rev-vdW-DF2 run on amorphous SiO2 with 4.1 OH per nm², band of the scissor of CH2 bonded to C and N (mixed with the antisymmetric deformation of CH3 bonded to C; antisymmetric deformation of CH3 bonded to N; one mode per cell) at the reacting site before the step (O)2Hf(NEtMe)2* + H2O → (O)2Hf(NEtMe)(OH)* + HNEtMe (earlier: Hf(NEtMe)4 binds at O-H and loses NEtMe as HNEtMe, then the grafted group loses NEtMe as HNEtMe to another O-H), 1.5 nm² cell (remark: such values missed their lab check in r2SCAN+rVV10; one small patch, and a learned potential made the glass) finished: wave number (harmonic) = 1460 1/cm